Calculations on an In atom (neighbours O at 2.05, 2.06, 2.10 and 2.11 Å; nearest metal Zn at 3.07 Å; 2.53 Å from the defect) at an O vacancy (charge +2; the missing O was bonded to 1 In, 1 Ga and 1 Zn; nearest metals Ga at 2.1 Å, In at 2.5 Å, Zn at 2.5 Å, In at 3.3 Å and Ga at 3.4 Å) in low-density amorphous InGaZnO4 (4.75 g/cm³) with HSE06 on r2SCAN geometries (remark: such values missed their lab check, which had only other elements; a learned potential made the glass; the sign means little, as η is near 1) yield a quadrupole coupling C_Q of ¹¹⁵In of -397 MHz and a field-gradient asymmetry η of 0.98. Calculations on the reaction AlHF(g) → AlF(g) + H(g) with CCSD(T)//ωB97X-D3(BJ) (remark: not checked against measurements) yield a bond dissociation energy at 0 K of 1.37 eV. Calculations on Pt on Si's site next to interstitial O in diamond cubic Si [Fd-3m] (charge 0, Cs symmetry, local vibrational mode: the 2nd highest of 2, mostly of atoms other than the defect's O) with DFT-r2SCAN yield a share of the mode's kinetic energy (on a Si 1.62 Å from the defect's O, the higher in share of 2 such) of 0.50 and a share of the mode's kinetic energy (on a Si 1.62 Å from the defect's O, the lower in share of 2 such) of 0.46. Calculations on the gas-phase reaction of Ni(PF3)3 with HCl giving the oxidative-addition product NiHCl(PF3)3 with ωB97M-V//ωB97X-D3(BJ) (remark: this method missed its lab check on transition metals' reaction enthalpies; the path may end in a higher isomer of the product) yield a reaction enthalpy at 298 K of -34.3 kJ/mol, a Gibbs energy of reaction at 100 °C and 1 bar of 23.1 kJ/mol, a Gibbs energy of reaction at 200 °C and 1 bar of 38.9 kJ/mol, a Gibbs energy of reaction at 300 °C and 1 bar of 54.7 kJ/mol and a Gibbs energy of reaction at 400 °C and 1 bar of 70.4 kJ/mol. Calculations on the etch step (*O)SiF3 + HF(g) + NH3(g) → *OH + NH3(g) + SiF4(g) (HF breaking the last Si-O back bond, with NH3 as the proton's relay; once the site has reacted with 2 HF) on amorphous SiO2 with an OH coverage of 4.1 nm⁻² (Si site with initial d(Si–F) = 1.56, 1.57, 1.57 Å and d(Si–O) = 1.60 Å, 1.45 nm² supercell) with rev-vdW-DF2//r2SCAN+rVV10 (remark: r2SCAN+rVV10 missed its lab check on barriers; one patch of a glass that a learned potential made; one site of one small amorphous model; the surface is metastable, as it has a lower form) yield an activation barrier (from an intermediate) of 0.50 eV, a transition-state energy (relative to the separated reactants) of -1.00 eV, a reverse barrier (from an intermediate) of 0.50 eV and an overall barrier (largest rise from any state to a later one, desorption included) of 1.24 eV. With PBEsol on rescaled r2SCAN geometries, we obtain for an isolated [2-1-10] wire in vacuum, 0.43 nm in diameter, of WC (tungsten monocarbide) [P-6m2, hexagonal] (4 atoms/cell, cell formula W2C2, 300 K, I ∥ wire axis) (remark: not checked against measurements; partly reconstructed from the ideal cut) a ballistic conductance (Fermi level shifted by -0.2 eV) of 2.09 G₀, a ballistic conductance (Fermi level shifted by -0.1 eV) of 2.86 G₀, a ballistic conductance (Fermi level shifted by +0.1 eV) of 3.00 G₀ and a ballistic conductance (Fermi level shifted by +0.2 eV) of 2.98 G₀. With RPBE//rev-vdW-DF2, we obtain for surface decomposition of Co(CO)* to Co* + CO* on the mixed Co/Si termination of CoSi(100) (remark: this method puts whole depositions too far uphill) a reaction energy (each species adsorbed separately) of -0.01 eV. With r2SCAN+rVV10 with PBEsol's Born charges and ε∞, we obtain for Be-alloyed rock-salt MgO containing 1 Be in place of Mg per 16 formula units ((001)-oriented film under 0% biaxial strain, space group R3m, pseudocubic axes with a ≤ b, single domain, 0 K, constant strain) (remark: this method missed its lab check; r2SCAN+rVV10 misses the rise in permittivity seen in real (Be,Mg)O films) a mean static permittivity of 9.80, a static permittivity normal to the film of 9.80, a static permittivity along a of 9.80, a static permittivity along b of 9.80 and a static permittivity along c of 9.80. Calculations on the gas-phase reaction MoO2Br2 + cyclo[CH2SiH2CH2SiH2] → MoO2(CH2SiH2CH2SiH2Br)Br (second reactant: a molecular model of a carbosilane ring of two Si; surface modeled: a low-k organosilicate) with PBE0-D3(BJ)//ωB97X-D3(BJ) (remark: not checked against measurements) yield an activation enthalpy at 298 K (from separated reactants, singlet path) of 115.3 kJ/mol. With DD-r2SCAN, we obtain for O on N's site in BN [F-43m] (net spin 1 μB at charge 0 and 0 μB at charge -1) (remark: one charge is never the lowest (negative U); such barriers missed their lab check, and real ones can be far lower) a classical capture barrier from the configuration-coordinate curves (electron capture at charge 0) of 0.15 eV and a Marcus capture barrier (electron capture at charge 0) of 0.10 eV. With RPBE//rev-vdW-DF2, we obtain for CH2C(O)CHCHCHCH* + O* → CHCHCHCHC(CH)O* + OH* on Ir(211) (remark: a much lower path may exist) an activation barrier from the separately adsorbed reactants of 2.02 eV. With scalar-relativistic r2SCAN, we obtain for an isolated neutral Si–Ge atom pair (lowest electronic state found, unrestricted calculation) a net number of unpaired spins (0.2 Å apart) of 2, a net number of unpaired spins (0.25 Å apart) of 2, a net number of unpaired spins (0.3 Å apart) of 2, a net number of unpaired spins (0.35 Å apart) of 2, a net number of unpaired spins (0.4 Å apart) of 2 and a net number of unpaired spins (0.45 Å apart) of 0.00. Calculations on the reaction [C6H5N]H* + Hf(OtBu)4 → [C6H5N]Hf(OtBu)3* + tBuOH (Hf(OtBu)4 = tetrakis(tert-butoxo)hafnium) at a full inhibitor layer of aniline (bound by aniline → C6H6N* + ½ H2; 1.9 per nm²) on bare Ru(0001) (1.57 nm² cell, gas at 10 Pa) with transition-state theory on optB88-vdW//r2SCAN+rVV10 (remark: not checked against measurements; with estimated vibrations) yield a Arrhenius activation energy of the reaction from the adsorbed state (250 °C) of 0.68 eV, a log10 of the rate constant of the reaction from the adsorbed state in s⁻¹ (250 °C) of 6.6, a log10 of the reverse rate constant in s⁻¹ (250 °C) of 8.1, a Arrhenius activation energy of desorption of the gaseous product (250 °C) of 0.92 eV, a log10 of the rate constant of desorption of the gaseous product in s⁻¹ (250 °C) of 5.5 and a log10 of the reaction probability per collision (250 °C) of -3.4. With ωB97X-D3(BJ), we obtain for gaseous NO3⁺ (triplet, in loosely held pieces, cation of: the neutral radical of the nitrato ligand) a least positive Hirshfeld charge on one O atom of 0.06 e, a most positive Hirshfeld charge on one O atom of 0.22 e, a Hirshfeld charge on the N atom of 0.50 e, a lowest Hirshfeld spin population on one O atom of 0.00, a highest Hirshfeld spin population on one O atom of 2 and a Hirshfeld spin population on the N atom of 0.00. With LAK on r2SCAN geometries, we obtain for an In atom (neighbours O at 2.07, 2.09, 2.16 and 2.51 Å; nearest metal Ga at 2.96 Å; 2.2 Å from the defect) at an O vacancy holding one H (charge 0; as H on metal; the missing O was bonded to 2 In, 1 Ga and 1 Zn; nearest metals Zn at 2.1 Å, In at 2.2 Å, In at 2.2 Å, Ga at 2.2 Å and Zn at 3.4 Å) in amorphous multicomponent oxide with In, Ga and Zn cations in a mole ratio of 2:1:3 (remark: a learned potential made the glass; this form is never the stable one in HSE06) a net s spin on the atom (in its PAW sphere) of 0.046 electrons, a net p spin on the atom (in its PAW sphere) of 0.071 electrons and a net d spin on the atom (in its PAW sphere) of 0.009 electrons. With r2SCAN + T-matrix, we obtain for the point defect In(Ga) in wurtzite gallium mononitride [P63mc, hexagonal] (charge-neutral) (remark: not checked against measurements) a resonant phonon-scattering frequency of 3.6 THz. Calculations on the reaction in which water breaks the Si-Cl bond of aqueous SiCl(OH)2-Cl (associative route in pure H₂O, 3 explicit waters in addition to the reactants) with r2SCAN-D4/SMD//B3LYP-D4 (remark: this method missed its lab check; the change with temperature is unreliable) yield a log10 of the Eyring rate per bond in s⁻¹ (80 °C, in pure water) of 6.3 and a log10 of the Eyring rate per bond in s⁻¹ (160 °C, in pure water) of 6.0. Calculations on Y-doped rutile TiO2 with 2 Y replacing Ti and 1 O vacancy per 8 formula units (lowest-energy config. found, fully strained (101) epi film on IrO2, SG P1) with r2SCAN+rVV10 (remark: not checked against measurements; the rutile cell is partly reconstructed) yield a mean bond length of Ti of 1.898 Å, a shortest bond of Ti of 1.761 Å, an effective coordination number of Ti of 4.9, a largest displacement of Ti from its ideal site of 0.84 Å, a mean bond length of Y of 2.292 Å and a shortest bond of Y of 2.153 Å. With r2SCAN+rVV10, we obtain for GeO2 anatase (I41/amd structure at its equilibrium lattice parameters) (remark: not checked against measurements) a mean bond length of Ge of 1.885 Å, a shortest bond of Ge of 1.873 Å, an effective coordination number of Ge of 6, a largest displacement of Ge from its ideal site of 0.00 Å and a largest displacement of O from its ideal site of 0.00 Å. Calculations on the gas-phase reaction SiCl4 + (CH3)3CNH2 → SiCl3NHC(CH3)3 + HCl with r2SCAN-D4//ωB97X-D3(BJ) yield a reaction enthalpy at 298 K of 12.4 kJ/mol. Calculations on an O atom (bonded to 4 In; 3.35 Å from the defect) (the higher in coupling of 2 such) at an O vacancy holding one H (charge -1; as H on metal; the missing O was bonded to 3 In; nearest metals In at 1.9 Å, In at 2.0 Å, In at 2.4 Å, In at 2.7 Å and Zn at 4.0 Å) in a-InZnO (In:Zn = 5:1) with DFT-r2SCAN (remark: such values missed their lab check; a learned potential made the glass; the structure isn't a minimum in HSE06; it may ionize in a larger cell; metals trap two of the electrons, and in HSE06 such forms are almost never as stable as charge +1) yield a quadrupole coupling C_Q of ¹⁷O of 2.80 MHz and a field-gradient asymmetry η of 0.30. Calculations on the reaction N2(g) → N2* (addition to dangling bonds; one N atom bonds to each site) at two neighbouring atoms of a step's edge (bare C and bare C) on H-covered 4H-SiC(0001) with bilayer steps, apart from the reacting sites (surface supercell of 2.62 nm²) with r2SCAN+rVV10 yield a length of the new N-C bond in the product (shorter of two) of 1.54 Å and a length of the new N-C bond in the product (longer of two) of 1.54 Å. With r2SCAN + T-matrix and Boltzmann transport, we obtain for the point defect Na(Al) in B3 aluminum monophosphide (q = -2, n_def = 1 × 10²⁰ cm⁻³, no scattering by free carriers) (remark: this method missed its lab check on dopants that give free carriers; the defect's scattering is probably a little low) a lattice thermal conductivity at 300 K (with only the defect's force-constant change) of 45.5 W/(m K). Calculations on the gas-phase dissociative ionization e⁻ + tBuNHNH2 → CH3C(CH2)(CH3)NHNH2 + H⁺ + 2 e⁻ (parent molecule: tert-butylhydrazine) with PBE0-D3(BJ)//ωB97X-D3(BJ) yield a thermochemical threshold energy at 0 K of 17.78 eV. With r2SCAN+rVV10, we obtain for wurtzite Ga0.75Sc0.25N with Lu on 12.5% of the cation sites (stress-free, one quasi-random Ga30Sc12Lu6N48 cell) a volume per cation site of 25.10 Å³, a c/a ratio of 1.547 and a mean internal parameter u of 0.3918. With RPBE, we obtain for CO adsorbed at the bare (110) facet of NiAl (not dissociated, surface concentration 1.08E14 cm-2) a shortest bond from adsorbate C to surface Ni of 1.78 Å. Calculations on H at an interstitial site in amorphous In-Zn oxide (In:Zn = 1:3 at. ratio) (3-site average, 3 Zn around the site) with DFT-HSE06 (remark: a learned potential made the glass; probably too shallow; leaves out levels buried in the valence band; some of its traps are shallow in r2SCAN, and may ionise in a larger cell) yield a filled Kohn-Sham level of H relative to the conduction band minimum (charge -1) of -1.39 eV. Calculations on the aqueous cleavage of the Ge-S bond of Ge(OH)3-SGeH3 (a cluster model of sulfur-passivated germanium) by water (associative route in pure H₂O, 3 explicit waters in addition to the reactants) with ωB97M-V/C-PCM//B3LYP-D4 (remark: this method missed its lab check) yield a Gibbs energy of the reactant complex relative to the separated reactants (25 °C) of 13.3 kJ/mol, a Gibbs energy of the first transition state relative to the separated reactants (Ge-O forms and 2 H transfers, 25 °C) of 73.9 kJ/mol, a Gibbs energy of the intermediate relative to the separated reactants (adduct, 25 °C) of 69.9 kJ/mol, a Gibbs energy of the second transition state relative to the separated reactants (Ge-S breaks, 25 °C) of 93.1 kJ/mol and a Gibbs energy of the product complex relative to the separated reactants (25 °C) of 33.3 kJ/mol. Calculations on the reaction HfI* + 3 F* → Hf vacancy + HfF3I(g) at a top Hf atom (originally bonded to already come out onto the surface, 6.3 Å from its site, and has 6 F) on HfO2(-111) (monoclinic, fluorinated surface, 18.3 F/nm²) (restructured surface, 1.31 nm² supercell) with RPBE//r2SCAN+rVV10 (remark: not checked against measurements; the surface has many rebuilt forms, and lower ones may exist; the surface is metastable, as it has a lower form) yield a desorption energy of the etch product of 0.64 eV. Calculations on an O atom (neighbours Ga at 1.84 Å (which has 3 O), Zn at 2.15 Å (4 O), In at 2.40 Å (6 O), In at 2.44 Å (6 O); 2.35 Å from the defect) at an O vacancy (charge +1; the missing O was bonded to 1 In and 3 Ga; nearest metals Ga at 1.6 Å, Ga at 1.8 Å, Ga at 2.3 Å, In at 2.4 Å and Ga at 3.2 Å) in amorphous multicomponent oxide with In, Ga and Zn cations in a mole ratio of 1:3:2 with HSE06 on r2SCAN geometries (remark: not checked against measurements; a learned potential made the glass; this form is never the stable one in HSE06) yield an isotropic ¹⁷O hyperfine coupling of -45.0 MHz, a principal ¹⁷O hyperfine value (smallest in size) of -29.1 MHz, a principal ¹⁷O hyperfine value (middle in size) of -29.4 MHz and a principal ¹⁷O hyperfine value (largest in size) of -76.5 MHz. With LDA on r2SCAN+rVV10 geometries, we obtain for a shorted capacitor of polar (Pca21) Hf0.5Zr0.5O2 (001) between W(110) electrodes (8 cation planes thick, ordered alloy, at -2% biaxial strain, bcc W strained to fit the film, abrupt single-domain model, polarization counted from cubic fluorite) (remark: the same calculation in r2SCAN+rVV10 missed its lab check; includes any change in the interface's bonding) a change in the electron barrier on polarization switching (pointing away from the electrode minus toward it) of -0.20 eV. With vdW-DF2, we obtain for HBr adsorbed on bare Pd(111) (coverage 0.95 per nm², reacted: split into Br (on Pd) and H (on Pd), 1 Br-H bond opened) (remark: the same calculation in r2SCAN+rVV10 missed its lab check) a reactive adsorption energy from the gas (negative if exothermic) of -1.47 eV.